Relaxed structures from a DFT study of the In vacancy at the P core of the 30° Shockley partial in InP (F-43m)

They can include metastable forms and reference structures, such as a clean host or a free molecule. Learned potentials proposed many of the starting structures, and made any amorphous part.

The defect in the dipole's cell (In287P288, charge -2, net moment 1 μB), relaxed in r2SCAN:
575
Lattice="22.3452 -20.4671 0.9988 21.172 20.4671 -0.9253 0 0 16.707" pbc="T T T"
P 13.005 9.777 -0.419
In 27.558 7.243 -0.257
P 27.53 9.797 -0.253
In 15.433 10.622 -0.285
In 29.919 10.717 -0.324
P 15.465 13.185 -0.258
P 17.899 6.388 -0.242
P 25.153 6.378 -0.202
In 20.317 7.226 -0.201
P 20.288 9.78 -0.214
In 22.705 10.629 -0.204
P 22.705 13.182 -0.164
In 17.892 14.036 -0.177
In 25.118 14.04 -0.182
P 17.967 16.595 -0.083
P 25.17 16.588 -0.111
In 20.398 17.459 -0.059
In 15.871 0.445 0.008
P 13.552 -0.466 0.087
In 27.996 -2.985 0.222
In 13.481 -3.022 0.282
P 32.975 -3.747 0.359
In 32.948 -6.329 0.473
In 11.118 -6.298 0.605
P 8.731 -7.217 0.669
P 11.096 -3.744 0.659
In 35.417 -2.93 0.842
P 6.428 -0.497 0.848
In 6.449 -3.086 0.871
In 4.112 0.436 0.996
P 42.967 -0.448 1.094
In 40.575 0.418 1.162
P 4.423 2.981 1.239
P 35.62 -0.397 1.273
In 6.891 3.766 1.317
P 10.051 -1.027 1.447
P 6.932 6.341 1.418
In 35.925 3.896 1.514
P 35.964 6.447 1.556
In 9.363 7.18 1.6
P 11.865 2.839 1.689
P 33.521 3.129 1.684
P 14.233 6.344 1.745
In 31.146 7.312 1.702
P 31.127 9.852 1.736
In 11.793 10.659 1.651
In 14.268 3.771 1.821
P 28.766 6.391 1.823
In 16.655 7.205 1.837
P 16.648 9.768 1.813
In 26.323 10.651 1.842
P 19.185 2.969 1.937
P 26.431 2.967 1.947
In 28.829 3.833 1.881
P 21.529 6.372 1.893
In 23.941 7.227 1.886
P 23.913 9.78 1.88
In 19.07 10.621 1.873
P 19.089 13.181 1.914
P 26.323 13.195 1.886
In 21.509 14.036 1.933
P 31.265 -0.457 1.969
In 21.596 3.817 1.955
P 21.572 16.593 2.025
In 24.002 17.437 1.998
P 24.178 -0.448 2.095
In 12.153 0.278 2.077
In 19.338 0.416 2.118
In 26.576 0.413 2.059
In 21.944 -16.63 2.245
P 21.925 -3.844 2.249
P 16.944 -0.431 2.164
P 19.533 -17.487 2.293
P 22.008 -14.07 2.33
In 24.427 -13.226 2.334
In 21.987 -6.399 2.328
P 29.232 -3.847 2.344
In 17.056 -2.99 2.288
In 24.337 -3.001 2.256
In 33.509 0.662 2.324
In 17.197 -13.188 2.394
P 24.446 -10.664 2.363
P 17.196 -10.636 2.425
In 19.604 -9.795 2.37
In 26.869 -9.825 2.407
P 26.857 -7.263 2.373
P 19.577 -7.24 2.35
In 14.72 -6.371 2.446
In 29.278 -6.406 2.448
P 14.666 -3.823 2.406
In 31.652 -2.956 2.383
P 31.727 -10.704 2.547
In 12.355 -9.748 2.568
P 12.324 -7.206 2.645
P 34.162 -7.229 2.589
In 36.597 -6.406 2.819
In 7.523 -6.268 2.756
P 7.858 -3.781 2.812
In 7.965 0.219 2.76
P 36.658 -3.845 2.912
In 39.108 -3.013 3.012
P 2.986 -0.462 3.088
P 39.37 -0.463 3.231
In 0.607 0.419 3.153
In 36.981 0.375 3.344
P 8.169 2.804 3.36
P 37.097 2.96 3.566
In 10.588 3.681 3.715
P 10.587 6.278 3.706
In 34.767 7.292 3.659
In 32.38 3.993 3.8
P 32.342 6.519 3.791
In 12.998 7.19 3.813
P 13.004 9.77 3.757
In 29.922 10.695 3.834
P 15.515 2.945 3.946
P 17.883 6.359 3.936
In 27.558 7.244 3.913
P 27.527 9.792 3.918
In 15.428 10.625 3.89
P 15.453 13.191 3.92
P 30.037 2.966 3.956
In 17.937 3.798 4.006
In 25.218 3.82 4.028
P 25.154 6.375 3.971
In 20.302 7.211 3.974
P 20.283 9.769 3.961
In 22.7 10.626 3.969
P 22.709 13.182 4.013
In 17.88 14.035 4.004
In 25.123 14.048 3.975
In 30.123 0.387 4.096
P 22.817 2.963 4.05
P 17.944 16.593 4.107
P 25.196 16.6 4.069
In 20.372 17.454 4.12
P 27.734 -0.458 4.185
P 20.582 -0.446 4.19
In 15.61 0.389 4.204
In 22.973 0.411 4.174
P 23.139 -17.486 4.33
In 25.568 -16.637 4.333
In 20.705 -2.999 4.33
P 13.192 -0.481 4.319
In 18.319 -16.631 4.391
P 25.634 -14.074 4.426
In 20.796 -13.215 4.423
In 23.225 -9.811 4.447
P 23.205 -7.252 4.424
In 18.359 -6.396 4.441
In 25.625 -6.414 4.449
P 25.563 -3.857 4.364
P 18.306 -3.844 4.361
In 27.982 -3.001 4.406
P 18.386 -14.067 4.469
In 28.065 -13.239 4.49
P 20.81 -10.655 4.456
P 28.094 -10.67 4.506
In 15.988 -9.786 4.522
P 15.959 -7.24 4.512
P 10.854 -3.697 4.477
P 32.99 -3.736 4.532
In 13.287 -3.067 4.466
P 13.587 -10.635 4.614
In 30.52 -9.813 4.615
P 30.532 -7.236 4.555
In 32.952 -6.322 4.647
In 11.082 -6.213 4.707
P 8.729 -7.242 4.793
In 6.488 -3.101 4.81
In 35.457 -2.972 5.012
P 6.755 -0.504 4.964
In 4.336 0.387 5.112
In 33.595 0.654 5.123
P 42.886 -0.451 5.281
In 40.5 0.423 5.364
P 4.463 2.952 5.398
In 6.918 3.752 5.429
P 35.84 -0.473 5.477
P 6.943 6.332 5.565
In 35.951 3.902 5.672
P 35.971 6.45 5.735
In 9.367 7.178 5.762
In 11.793 10.66 5.824
P 11.839 2.863 5.9
P 33.564 3.104 5.857
P 14.228 6.343 5.927
In 31.137 7.306 5.899
P 31.121 9.842 5.91
In 14.263 3.772 6.008
In 28.815 3.831 6.023
P 28.757 6.387 5.996
In 16.653 7.203 6.011
P 16.647 9.767 5.985
In 19.07 10.618 6.047
In 26.313 10.625 6.012
P 19.186 2.964 6.107
P 26.419 2.963 6.12
In 21.597 3.811 6.129
P 21.526 6.366 6.067
In 23.938 7.217 6.058
P 23.903 9.77 6.054
P 19.091 13.177 6.086
P 26.3 13.172 6.059
In 21.509 14.037 6.104
In 23.992 17.463 6.149
P 16.956 -0.449 6.247
P 31.471 -0.386 6.172
In 19.346 0.41 6.246
P 21.571 16.596 6.192
P 24.15 -0.455 6.287
In 26.539 0.41 6.26
In 21.929 -16.626 6.421
P 21.921 -3.847 6.433
In 17.065 -3.004 6.431
In 24.333 -3.006 6.437
P 19.514 -17.484 6.471
P 22 -14.066 6.506
In 24.418 -13.215 6.508
P 24.445 -10.654 6.538
In 19.603 -9.795 6.55
P 26.865 -7.251 6.549
P 19.575 -7.241 6.533
In 21.986 -6.403 6.509
P 14.681 -3.863 6.495
P 29.258 -3.825 6.517
In 12.078 0.356 6.509
In 17.202 -13.186 6.57
P 17.195 -10.634 6.606
In 26.87 -9.815 6.583
In 14.73 -6.409 6.604
In 29.289 -6.389 6.622
In 31.68 -2.912 6.558
P 31.729 -10.706 6.719
In 12.364 -9.805 6.703
P 12.337 -7.271 6.695
P 34.159 -7.229 6.765
In 9.998 -3.189 6.808
In 7.536 -6.438 6.898
In 36.593 -6.409 7.008
P 7.545 -3.903 6.985
P 36.645 -3.85 7.12
In 39.086 -2.997 7.2
P 3.014 -0.438 7.17
In 7.702 0.386 7.183
In 0.623 0.423 7.266
P 39.309 -0.443 7.454
In 36.919 0.458 7.599
P 8.101 2.922 7.566
P 9.94 -0.697 7.709
P 37.095 3.015 7.76
In 34.758 7.288 7.842
In 10.562 3.718 7.915
In 32.365 3.907 7.949
P 10.576 6.305 7.887
P 13.005 9.779 7.934
P 32.35 6.457 7.959
In 12.995 7.202 7.991
In 29.91 10.649 8.013
P 15.554 2.962 8.119
P 29.999 2.997 8.122
P 17.895 6.378 8.111
In 27.55 7.22 8.093
P 20.285 9.775 8.139
P 27.514 9.772 8.095
In 15.433 10.622 8.067
In 22.7 10.625 8.145
P 15.464 13.185 8.096
In 30.179 0.45 8.202
P 22.812 2.959 8.229
In 17.963 3.823 8.179
In 25.218 3.813 8.207
P 25.143 6.367 8.15
In 20.313 7.219 8.15
P 22.699 13.179 8.189
In 17.89 14.037 8.176
In 25.111 14.031 8.151
P 25.133 16.585 8.237
P 27.786 -0.443 8.332
P 17.961 16.595 8.271
In 20.389 17.462 8.293
P 13.516 -0.501 8.448
P 20.533 -0.442 8.37
In 15.847 0.422 8.356
In 22.936 0.404 8.36
P 23.146 -17.485 8.492
In 25.577 -16.637 8.481
P 18.286 -3.839 8.537
P 25.575 -3.849 8.539
In 20.69 -2.995 8.506
In 18.329 -16.619 8.577
P 25.636 -14.075 8.587
In 28.071 -13.252 8.645
In 20.797 -13.21 8.603
P 20.813 -10.651 8.635
In 23.228 -9.808 8.626
P 23.211 -7.249 8.602
In 18.352 -6.394 8.619
In 25.63 -6.407 8.625
In 13.538 -3.063 8.62
In 27.994 -2.988 8.575
P 18.388 -14.058 8.651
P 28.094 -10.679 8.675
In 15.976 -9.794 8.703
P 15.948 -7.242 8.694
P 30.528 -7.24 8.731
P 32.975 -3.747 8.712
P 13.567 -10.628 8.802
In 30.518 -9.817 8.787
In 11.182 -6.571 8.848
In 32.948 -6.329 8.825
P 11.218 -4.062 8.843
P 8.736 -7.285 8.978
In 6.364 -3.029 9.062
In 35.416 -2.929 9.195
P 6.403 -0.459 9.198
In 4.074 0.448 9.329
P 42.964 -0.445 9.443
In 40.572 0.421 9.513
P 35.62 -0.395 9.628
P 4.415 2.988 9.588
In 6.873 3.806 9.637
P 6.926 6.37 9.759
In 35.923 3.901 9.875
P 35.959 6.454 9.925
In 9.363 7.191 9.949
P 9.98 -0.653 9.953
P 11.896 2.91 10.046
P 33.52 3.132 10.041
In 11.795 10.665 10.003
P 14.246 6.374 10.099
In 31.146 7.293 10.056
P 31.128 9.833 10.089
In 14.303 3.812 10.175
In 28.827 3.826 10.235
P 21.528 6.371 10.246
P 28.762 6.384 10.177
In 16.669 7.22 10.19
In 23.94 7.222 10.239
P 16.654 9.78 10.166
P 23.906 9.776 10.232
In 19.076 10.628 10.226
In 26.317 10.63 10.191
P 26.308 13.182 10.23
P 31.266 -0.456 10.325
P 19.187 2.969 10.288
P 26.429 2.963 10.301
In 21.598 3.816 10.308
P 19.092 13.186 10.268
In 21.512 14.04 10.287
In 23.984 17.458 10.349
P 24.177 -0.451 10.446
In 26.576 0.409 10.412
P 21.566 16.597 10.378
P 16.951 -0.436 10.507
In 12.248 0.391 10.451
In 19.346 0.417 10.464
P 19.531 -17.485 10.645
In 21.942 -16.628 10.593
P 21.924 -3.845 10.601
In 17.097 -2.992 10.635
In 24.337 -3.003 10.61
P 22.007 -14.068 10.681
In 24.426 -13.224 10.682
P 24.445 -10.663 10.714
In 19.601 -9.796 10.726
P 26.856 -7.261 10.725
P 19.575 -7.241 10.707
In 21.987 -6.401 10.683
P 14.709 -3.854 10.744
P 29.232 -3.847 10.697
In 31.651 -2.955 10.737
In 33.509 0.664 10.681
In 17.194 -13.189 10.752
P 17.192 -10.636 10.784
In 26.868 -9.824 10.755
In 14.746 -6.408 10.799
In 29.278 -6.406 10.8
In 9.958 -3.115 10.811
P 31.727 -10.696 10.899
In 12.375 -9.816 10.93
P 34.162 -7.225 10.942
P 12.356 -7.275 10.98
In 7.542 -6.433 11.073
P 7.551 -3.885 11.127
In 7.833 0.407 11.127
In 36.597 -6.403 11.172
P 36.658 -3.843 11.266
In 39.107 -3.011 11.367
P 2.976 -0.446 11.44
In 0.592 0.425 11.505
P 39.372 -0.46 11.586
In 36.982 0.377 11.699
P 8.144 2.914 11.715
P 37.098 2.962 11.923
In 34.764 7.305 12.035
In 10.601 3.713 12.077
P 10.587 6.302 12.06
P 13.007 9.782 12.111
In 32.381 3.997 12.159
P 32.341 6.525 12.154
In 13.002 7.205 12.169
In 15.432 10.632 12.244
In 29.928 10.672 12.19
P 15.534 2.965 12.3
P 30.037 2.969 12.312
P 17.892 6.371 12.291
P 25.155 6.377 12.326
In 20.312 7.219 12.33
In 27.56 7.243 12.268
P 20.291 9.777 12.316
P 27.526 9.795 12.273
In 22.707 10.633 12.326
P 15.455 13.197 12.273
In 25.137 14.049 12.339
P 22.819 2.965 12.404
In 17.956 3.811 12.363
In 25.221 3.822 12.381
P 22.72 13.19 12.365
In 17.883 14.039 12.358
P 25.189 16.609 12.41
P 27.734 -0.457 12.539
P 20.587 -0.444 12.54
In 22.978 0.413 12.526
In 30.123 0.389 12.452
P 17.948 16.597 12.462
In 20.375 17.457 12.48
In 15.668 0.415 12.559
P 23.133 -17.481 12.681
In 18.32 -16.63 12.745
In 25.558 -16.627 12.682
P 25.563 -3.857 12.719
P 18.312 -3.842 12.725
In 20.713 -2.997 12.687
P 13.241 -0.444 12.671
P 18.388 -14.066 12.825
P 25.631 -14.066 12.776
In 20.798 -13.215 12.777
In 28.059 -13.226 12.839
P 20.811 -10.654 12.811
In 23.227 -9.811 12.801
P 23.206 -7.252 12.779
In 18.364 -6.395 12.801
In 25.627 -6.415 12.804
In 13.47 -2.999 12.811
In 27.981 -3.001 12.76
P 28.093 -10.66 12.857
In 15.988 -9.79 12.886
P 15.961 -7.241 12.883
P 30.533 -7.233 12.909
P 32.989 -3.735 12.886
P 13.579 -10.615 13.017
In 30.521 -9.809 12.969
In 11.118 -6.353 13.043
In 32.952 -6.32 13.001
P 11.057 -3.775 13.017
P 8.732 -7.25 13.159
In 6.44 -3.009 13.268
P 6.735 -0.445 13.322
In 35.457 -2.972 13.367
In 4.3 0.411 13.477
In 33.595 0.656 13.48
P 42.89 -0.448 13.641
In 40.501 0.423 13.72
P 35.84 -0.472 13.831
P 4.448 2.971 13.753
In 6.891 3.797 13.8
P 6.936 6.364 13.923
In 35.951 3.905 14.029
P 35.974 6.454 14.1
In 9.369 7.188 14.124
P 11.856 2.893 14.247
P 33.565 3.107 14.214
In 11.795 10.664 14.18
P 14.236 6.362 14.28
In 31.142 7.329 14.26
P 16.652 9.777 14.339
P 31.123 9.871 14.282
In 14.28 3.795 14.362
In 28.818 3.842 14.379
P 21.533 6.374 14.423
P 28.762 6.401 14.353
In 16.661 7.215 14.365
In 23.945 7.225 14.415
P 23.911 9.778 14.41
In 19.075 10.625 14.401
In 26.321 10.636 14.374
P 19.098 13.184 14.439
P 26.312 13.185 14.419
P 31.471 -0.385 14.527
P 19.196 2.973 14.465
P 26.423 2.97 14.475
In 21.606 3.819 14.485
In 21.518 14.042 14.46
P 21.588 16.6 14.545
In 24.014 17.466 14.526
P 24.152 -0.451 14.641
P 16.98 -0.436 14.608
In 19.368 0.42 14.601
In 26.54 0.415 14.614
P 19.516 -17.484 14.824
In 21.93 -16.625 14.778
P 21.922 -3.845 14.792
In 17.084 -2.99 14.801
In 24.334 -3.003 14.793
P 22.003 -14.065 14.861
In 17.205 -13.184 14.927
In 24.421 -13.214 14.866
P 24.448 -10.654 14.893
In 19.606 -9.794 14.906
In 26.873 -9.816 14.942
P 26.867 -7.252 14.905
P 19.577 -7.239 14.892
In 21.988 -6.401 14.865
P 14.694 -3.844 14.886
P 29.259 -3.824 14.871
In 31.68 -2.911 14.913
In 12.136 0.398 14.859
P 17.198 -10.632 14.967
In 14.729 -6.393 14.967
In 29.29 -6.388 14.978
P 31.73 -10.699 15.075
In 12.35 -9.727 15.101
P 34.16 -7.226 15.119
P 12.306 -7.165 15.151
In 9.931 -3.084 15.24
In 7.55 -6.424 15.281
In 36.595 -6.408 15.362
P 7.528 -3.886 15.36
P 36.647 -3.849 15.473
P 3.023 -0.435 15.542
In 39.089 -2.998 15.556
In 0.629 0.422 15.629
In 7.688 0.419 15.561
P 39.312 -0.445 15.809
P 8.092 2.947 15.912
P 9.972 -0.593 15.979
In 36.922 0.454 15.953
P 37.099 3.01 16.111
P 10.577 6.299 16.241
In 34.754 7.311 16.196
In 10.563 3.708 16.277
In 32.366 3.916 16.303
P 32.351 6.468 16.315
In 12.993 7.199 16.349
P 15.562 2.98 16.472
P 30.001 3.002 16.476
In 17.969 3.835 16.536
In 30.179 0.454 16.556
P 22.818 2.965 16.585
In 25.223 3.823 16.562
P 20.537 -0.436 16.731
P 27.787 -0.439 16.686
In 22.94 0.41 16.716
P 23.146 -17.485 16.849
In 25.576 -16.635 16.85
In 18.333 -16.62 16.932
P 25.638 -14.074 16.946
P 18.283 -3.831 16.906
P 25.577 -3.848 16.893
In 20.689 -2.991 16.865
P 18.393 -14.06 17.004
In 28.073 -13.255 17.02
In 20.802 -13.211 16.958
P 20.817 -10.652 16.988
P 28.096 -10.681 17.036
In 23.231 -9.808 16.981
P 23.214 -7.249 16.956
In 18.347 -6.388 16.975
In 25.633 -6.406 16.98
In 15.975 -9.778 17.06
In 30.519 -9.817 17.145
P 15.942 -7.226 17.056
P 30.529 -7.24 17.086
P 13.563 -10.6 17.166
